{"compound": "gaseous Ti(NHMe)4⁺", "system": "doublet, cation of: tetrakis(methylamido)titanium", "method": "ωB97X-D3(BJ)", "zero-point energy [eV]": 5.865}